Computed values

When a (11-20) slab of ordered InP0.5Sb0.5 (No. 156) (film 4.4 angstroms in thickness) is calculated with PBEsol, the mean distance to the nearest neighbour is 2.562 Å, the distance between the film's outermost nuclei is 3.172 Å and the shortest distance between two atoms is 2.487 Å.
When lithium tetraselenophosphate (No. 121) is calculated with PET-OMat-S+D3(BJ) (machine-learned potential), the elastic constant C44 is 15.63 GPa and the highest zone-centre vibration of the computed cell is 422.6 cm⁻¹.
We ran LAK on ordered Sn0.5Si0.5Pb (No. 156) and found that its density of states within about 0.4 eV of the Fermi level is 0.208 states/eV per atom and its energy of mixing from SnSi3 and SnPb3 in the P3m1 structure is 215.5 meV/atom.
When RuPdSi4 (No. 166) is calculated with PBE, the density of states within about 0.4 eV of the Fermi level is 0.364 states/eV per atom.
We ran PBEsol on La4N3F3 (No. 10) and found that its volume is 17.0 Å³/atom.
We ran SevenNet-0 (machine-learned potential) on the (001) surface of ZrTiO4 (C2/m) (14.5 Å film) and found that its surface energy is 0.78 J/m2.
We ran optB86b-vdW on Sn2Pt2S2SbSe5 (No. 156) (middle pair) and found that its density of states within about 0.4 eV of the Fermi level is 0.332 states/eV per atom.
We ran rev-vdW-DF2 on MnTiSe3 (No. 160) (remark: not the ground state) and found that its volume is 20.6 Å³/atom.
When a (11-20) slab of CuZnS2 (No. 156) (film 3.8 angstroms in thickness) is calculated with PBE, the surface energy is 0.31 J/m2.
When a (010) slab of ordered Sc0.5In0.5N (No. 59) (film 9.0 angstroms in thickness) is calculated with RPBE, the ionization energy is 3.93 eV.
We ran LDA on C2Si (No. 156) (remark: doubtful: it includes the strain energy of another functional's geometry) and found that its formation energy is 0.28 eV/atom.
We ran WC on a (0001) surface slab of titanium (~9 Å thick, outermost Ti replaced by Nb) and found that its work function is 4.90 eV.
When a 2D sheet of SnSb2Te4 is calculated with HSE06@PBE, the ionization energy is 5.00 eV.
We ran PBE on a (10-10) slab of hexagonal antiperovskite Ba3NBi (film 20.2 angstroms in thickness) and found that its mean distance to the nearest neighbour is 2.920 Å, its distance between the film's outermost nuclei is 17.64 Å and its shortest distance between two atoms is 2.628 Å.
We ran SevenNet-0 (machine-learned potential) on Tl2ScAlF8 (No. 139) and found that its volume is 16.7 Å³/atom.
When a 2D sheet of boron nitride (No. 42) (3 ML) is calculated with rev-vdW-DF2, the electron affinity is 2.09 eV. In experiments on BN (cubic, F-43m), the electron affinity is -0.3 eV.